Compound & Case & Functional & Remark & Result \\
\hline
adsorbate-free Al(111) & C atom (in C8H13Pt; bonded to H, 2 C and Pt; one of 4 alike) of the adsorbed product of the step Pt(MeCp)Me3 → Pt(MeCp)Me2* + Me*, surface coverage 0.91 nm⁻² & r2SCAN+rVV10 & the product may have lower forms & length of the C–H bond 1.08 Å; min. C-C bond distance 1.42 Å; length of the longest carbon–carbon bond 1.43 Å; length of the C–Pt bond 2.33 Å; perpendicular height above the outermost heavy atom of the adsorbate-free substrate 3.4 Å \\
hydroxylated (001) surface of anatase TiO2 with 4.7 terminal OH groups per nm² & C atom (in C11H18OTi; bonded to 3 H and O) of the adsorbed product of the step O-H* + O-Ti(C5Me5)(OMe)2* → (O)2Ti(C5Me5)(OMe)* + MeOH (earlier: Ti(C5Me5)(OMe)3 binds at O-H and loses OMe as MeOH), surface coverage 0.78 nm⁻² & r2SCAN+rVV10 & the real surface's full reconstruction is left out; the product may have lower forms & length of the C–H bond 1.09 Å; length of the C–O bond 1.39 Å; perpendicular height above the outermost heavy atom of the adsorbate-free substrate 1.5 Å \\
hydroxylated α-Al2O3(0001) (15.3 bridging OH/nm²) & C atom (in a molecule with no bond to the surface; bonded to H and 2 C; one of 5 alike) of intact adsorbed PhSH, surface coverage 0.73 nm⁻² & r2SCAN+rVV10 & - & length of the C–H bond 1.08 Å; min. C-C bond distance 1.39 Å; length of the longest carbon–carbon bond 1.40 Å; perpendicular height above the outermost heavy atom of the adsorbate-free substrate 3.1 Å \\
(101) face of alpha-cristobalite SiO2 with 2.4 O-bound trimethylsilyl groups and 2.4 OH groups per square nanometre & C atom (in a molecule with no bond to the surface; bonded to 2 H and 2 C; one of 2 alike) of intact adsorbed BuPO3H2, surface coverage 0.61 nm⁻² & r2SCAN+rVV10 & one of several forms of this termination & length of the C–H bond 1.10 Å; d_C-C 1.52 Å; perpendicular height above the outermost heavy atom of the adsorbate-free substrate 2.4 Å \\
p(2×1)-O/Mo(110) (0.5 ML, threefold hollow) & C atom (in C3H8N; bonded to 3 H and N) of reacted Hf(NEtMe)4 (split into C9H24HfN3 (on Mo and O) and C3H8N (on Mo)), surface coverage 0.55 nm⁻² & r2SCAN+rVV10 & other products may be lower & length of the C–H bond 1.10 Å; length of the C–N bond 1.46 Å; perpendicular height above the outermost heavy atom of the adsorbate-free substrate 1.6 Å \\
hydroxylated monoclinic ZrO2(001) surface (7.5 bridging OH/nm²) & C atom (in C9H24N3Zr; bonded to 3 H and C; one of 3 alike) of the adsorbed product of the step O-H* + Zr(NEtMe)4 → O-Zr(NEtMe)3* + HNEtMe, surface coverage 0.93 nm⁻² & r2SCAN+rVV10 & the product may have lower forms & length of the C–H bond 1.09 Å; d_C-C 1.53 Å; perpendicular height above the outermost heavy atom of the adsorbate-free substrate 2.7 Å \\
OH-terminated m-HfO2(-111) (terminal OH: 2.3 nm⁻², bridging OH: 2.3 nm⁻²) & C atom (bonded to 3 H and C; one of 6 alike) of intact adsorbed W(NtBu)2(NMe2)2, surface coverage 0.57 nm⁻² & r2SCAN+rVV10 & at best metastable, as a reacted form is lower & length of the C–H bond 1.09 Å; d_C-C 1.53 Å; perpendicular height above the outermost heavy atom of the adsorbate-free substrate 3.7 Å \\
Si(100)-(2×1), with one F on each dimer atom & C atom (in C2H5O; bonded to 3 H and C) of reacted Si(OEt)4 (split into C6H15FO3Si (with F from the slab, with no bond to the surface) and C2H5O (on Si)), coverage 0.85 per nm² & r2SCAN+rVV10 & other products may be lower & length of the C–H bond 1.09 Å; d_C-C 1.51 Å; perpendicular height above the outermost heavy atom of the adsorbate-free substrate 1.2 Å \\
hydroxylated cubic bixbyite In2O3(111) (3.4 bridging OH/nm²) & C atom (in C2H6Ga; bonded to 3 H and Ga; C-Ga 1.95 Å) of the adsorbed product of the step O-H* + GaMe3 → O-GaMe2* + CH4, surface coverage 0.56 nm⁻² & r2SCAN+rVV10 & the product may have lower forms & length of the C–H bond 1.09 Å; perpendicular height above the outermost heavy atom of the adsorbate-free substrate 2.1 Å \\
clean (10-10) surface of β-Si3N4 & C atom (in a molecule with no bond to the surface; bonded to 3 H and Ga; C-Ga 1.92 Å) of intact adsorbed GaMe3, surface coverage 0.76 nm⁻² & r2SCAN+rVV10 & partly dissociated, with a bond stretched by over 18%; at best metastable, as a reacted form is lower & length of the C–H bond 1.09 Å; perpendicular height above the outermost heavy atom of the adsorbate-free substrate 5.4 Å \\
bare (010) surface of NiSi (space group Pnma, b < a and b < c) & C atom (bonded to H, 2 C and Ru, and to Ni of the surface) of intact adsorbed Ru(EtCp)2, surface coverage 0.44 nm⁻² & r2SCAN+rVV10 & the thin slab distorts; the surface is metastable, as it has a lower form; partly dissociated, with a bond stretched by over 18% & length of the C–H bond 1.15 Å; min. C-C bond distance 1.40 Å; length of the longest carbon–carbon bond 1.51 Å; length of the C–Ru bond 2.32 Å; d(C–Ni_surf) 2.32 Å; perpendicular height above the outermost heavy atom of the adsorbate-free substrate 1.8 Å \\
adsorbate-free W(110) & C atom (in C5H13O2Si; bonded to 3 H and C) of reacted Si(nPr)(OMe)3 (split into C5H13O2Si (on W) and CH3O (on W)), surface coverage 0.67 nm⁻² & r2SCAN+rVV10 & other products may be lower & length of the C–H bond 1.09 Å; d_C-C 1.52 Å; perpendicular height above the outermost heavy atom of the adsorbate-free substrate 5.5 Å \\
adsorbate-free Ir(111) & C atom (in C2H5N; bonded to 3 H and N) of the adsorbed product of the step NMe2* → MeN=CH2* + H* (earlier: NMe2 is adsorbed alone), surface coverage 0.98 nm⁻² & r2SCAN+rVV10 & the product may have lower forms & length of the C–H bond 1.09 Å; length of the C–N bond 1.46 Å; perpendicular height above the outermost heavy atom of the adsorbate-free substrate 2.9 Å \\
hydroxylated cubic bixbyite Y2O3(111) (3.1 bridging OH/nm²) & C atom (in C2H5S; bonded to 3 H and C) of reacted EtSH (split into C2H5S (on Y) and H (on O)), surface coverage 0.52 nm⁻² & r2SCAN+rVV10 & other products may be lower & length of the C–H bond 1.09 Å; d_C-C 1.52 Å; perpendicular height above the outermost heavy atom of the adsorbate-free substrate 2.2 Å \\
bare (10-10) facet of hexagonal wurtzite ZnO & C atom (bonded to 2 H, O and C) of intact adsorbed EtOH, surface coverage 0.75 nm⁻² & r2SCAN+rVV10 & - & length of the C–H bond 1.09 Å; length of the C–O bond 1.44 Å; d_C-C 1.52 Å; perpendicular height above the outermost heavy atom of the adsorbate-free substrate 2.7 Å \\
Ru(0001), with a quarter layer of O in hcp hollows (2×2) & C atom (bonded to 2 H and 2 F) of intact adsorbed CH2F2, coverage 0.99 per nm² & r2SCAN+rVV10 & - & length of the C–H bond 1.09 Å; minimum C–F bond length 1.34 Å; d_max(C–F) 1.41 Å; perpendicular height above the outermost heavy atom of the adsorbate-free substrate 2.1 Å \\
Si0.5Ge0.5(100)-(2×1), with one Cl on each dimer atom & C atom (bonded to H, N and C; one of 2 alike) of intact adsorbed pyridine, coverage 0.82 per nm² & r2SCAN+rVV10 & one random arrangement of the alloy; a bond of the surface opens & length of the C–H bond 1.08 Å; length of the C–N bond 1.34 Å; d_C-C 1.38 Å; perpendicular height above the outermost heavy atom of the adsorbate-free substrate 0.2 Å \\
adsorbate-free Ti(0001) & C atom (in C3H7Si; bonded to 3 H and Si) of reacted SiMe3Cl (split into C3H7Si (on Ti), 2 × H (on Ti) and Cl (on Ti)), surface coverage 0.84 nm⁻² & r2SCAN+rVV10 & other products may be lower & length of the C–H bond 1.09 Å; length of the C–Si bond 1.88 Å; perpendicular height above the outermost heavy atom of the adsorbate-free substrate 3.7 Å \\
adsorbate-free Pd(111) & C atom (in C2H6N; bonded to 3 H and N; one of 2 alike) of the adsorbed product of the step Ti(NMe2)4 → Ti(NMe2)3* + NMe2*, surface coverage 0.95 nm⁻² & r2SCAN+rVV10 & the product may have lower forms & length of the C–H bond 1.10 Å; length of the C–N bond 1.46 Å; perpendicular height above the outermost heavy atom of the adsorbate-free substrate 2.6 Å \\